Computed values

compound	symmetry	method	result	experiment
BaPb	Cmcm	the RPA on formation and cohesion (on r2SCAN's orbitals)	cohesive energy in the random-phase approximation 3.09 eV/atom; E_f (RPA) -0.694 eV/atom	formation enthalpy -150 kJ/mol
LiTcO₄ (lithium pertechnetate)	I-4	the RPA on formation and cohesion (on r2SCAN's orbitals)	cohesive energy in the random-phase approximation 4.62 eV/atom; E_f (RPA) -1.589 eV/atom	-
NaTlBi2	P4/mmm	the RPA on formation and cohesion (on r2SCAN's orbitals)	cohesive energy in the random-phase approximation 2.27 eV/atom; E_f (RPA) -0.20 eV/atom	-
Ga₂GeO₅	Pnnm	the RPA on formation and cohesion (on r2SCAN's orbitals)	cohesive energy in the random-phase approximation 4.73 eV/atom; E_f (RPA) -2.03 eV/atom	-
CuPdS2	Pmna	the RPA on formation and cohesion (on r2SCAN's orbitals)	cohesive energy in the random-phase approximation 3.37 eV/atom; E_f (RPA) -0.291 eV/atom	-
Ca₃Al₂Ge₂	Immm	the RPA on formation and cohesion (on r2SCAN's orbitals)	cohesive energy in the random-phase approximation 3.24 eV/atom; E_f (RPA) -0.547 eV/atom	-
FeBe₃	Pm-3m	the RPA on formation and cohesion (on r2SCAN's orbitals)	cohesive energy in the random-phase approximation 3.57 eV/atom; E_f (RPA) -0.119 eV/atom	-
LiTcO₄·3H₂O	P6₃mc	the RPA on formation and cohesion (on r2SCAN's orbitals)	cohesive energy in the random-phase approximation 3.91 eV/atom; E_f (RPA) -1.275 eV/atom	-
SrZn(CO3)2	R-3	the RPA on formation and cohesion (on r2SCAN's orbitals)	cohesive energy in the random-phase approximation 5.18 eV/atom; E_f (RPA) -2.02 eV/atom	-
Ni₃Zn	I4/mmm	the RPA on formation and cohesion (on r2SCAN's orbitals)	cohesive energy in the random-phase approximation 3.64 eV/atom; E_f (RPA) -0.173 eV/atom	-
C₆H₁₄N₄	C2/c	the RPA on formation and cohesion (on r2SCAN's orbitals)	cohesive energy in the random-phase approximation 3.93 eV/atom; E_f (RPA) -0.01 eV/atom	-
MnCo	Pm-3m	the RPA on formation and cohesion (on r2SCAN's orbitals)	cohesive energy in the random-phase approximation 3.33 eV/atom	-
NH₄AlF₄ (ammonium tetrafluoroaluminate)	P4₂/mbc	the RPA on formation and cohesion (on r2SCAN's orbitals)	cohesive energy in the random-phase approximation 4.10 eV/atom; E_f (RPA) -2.09 eV/atom	-